DFT results

[DFT-HSE06] tungsten molybdenum chromium carbide (WMoCr2C2) (Pm) (remark: without LO-TO splitting): top zone-centre optical mode = 787 cm-1
[optB86b-vdW] Pd-Fe compound PdFe (Pm-3m), with the lattice vectors of CoFe (remark: without LO-TO splitting): top zone-centre optical mode = 274 cm-1
[MACE-MPA-0 (machine-learned potential)] gallium vanadium oxide (GaVO4) (Cmcm) (remark: without LO-TO splitting): top zone-centre optical mode = 910 cm-1
[DFT-PBEsol] scandium tungsten fluoride (ScWF6) (Fm-3m) (remark: without LO-TO splitting): top zone-centre optical mode = 598 cm-1
[DFT-r2SCAN] cesium lanthanum sulfide (CsLaS2) (P6_3/mmc) (remark: without LO-TO splitting): top zone-centre optical mode = 267 cm-1
[DFT-PBEsol] barium strontium scandium oxide (BaSr2Sc4O9) (R-3m) (remark: without LO-TO splitting): top zone-centre optical mode = 747 cm-1
[MACE-MPA-0 (machine-learned potential)] chromium cobalt sulfide (CrCo3S6) (R-3) (remark: without LO-TO splitting): top zone-centre optical mode = 327 cm-1
[SevenNet-l3i5 (machine-learned potential)] copper aluminum fluoride (CuAlF4) (P-43m) (remark: without LO-TO splitting): top zone-centre optical mode = 697 cm-1